Simulation summary

Formula & Symmetry & System & Functional & Remark & Formation energy E_f [eV] \\
\hline
Au4In7Bi & P-43m & neutral In vacancy (site 2 of 3), 24-atom cell, from the pure elements & HSE06 & doubtful: it includes the strain energy of another functional's geometry & 1.03 \\
LaLuO3 & P63/mmc & neutral O vacancy (4-fold site), 30-atom cell, from the pure elements & PBEsol & - & 6.66 \\
Al5MoNbTi & P4/mmm, No. 123 & neutral Al on the Mo site, 32-atom cell, μi = μi(pure element) & rev-vdW-DF2 & doubtful: it includes the strain energy of another functional's geometry & -0.88 \\
AsCaMn2N & Cmcm, No. 63 & neutral Mn on the Ca site, 30-atom cell, μi = μi(pure element) & PBEsol & - & 3.64 \\
Al2Cu2PtRhTi2 & P-4m2, No. 115 & neutral vacancy on the Pt sublattice, 32-atom cell, μi = μi(pure element) & HSE06 & doubtful: it includes the strain energy of another functional's geometry & 3.86 \\
ScPt5Si & P4/mmm & neutral Pt interstitial, 28-atom cell, from the pure elements & MACE-MPA-0 (machine-learned potential) & - & 2.63 \\
Al3B2InP6 & P1, No. 1 & neutral B on the P site (site 6 of 6), 24-atom cell, μi = μi(pure element) & HSE06 & doubtful: it includes the strain energy of another functional's geometry & 2.60 \\
Ge3P4 & P-43m, No. 215 & neutral Ge on the P site, 28-atom supercell, Ge-rich conditions & r2SCAN & - & 0.89 \\
Ag4Sn3Se8 & R-3m & neutral Sn vacancy, 30-atom cell, from the pure elements & PBEsol & - & 1.98 \\
Fe2Pt2PdNi3 & P4mm & neutral Fe vacancy (next to 4 Ni, 4 Pd and 4 Pt), 32-atom cell, from the pure elements & rev-vdW-DF2 & doubtful: it includes the strain energy of another functional's geometry & 1.14 \\
Zr3IrCoNiAl3 & P3 & neutral Ir-on-Zr antisite, 27-atom cell, from the pure elements & LDA & doubtful: it includes the strain energy of another functional's geometry & 1.73 \\
Au4SnSr & F-43m, No. 216 & neutral vacancy on the Sn sublattice, 24-atom cell, μi = μi(pure element) & r2SCAN+D3(BJ)-ATM & doubtful & 0.39 \\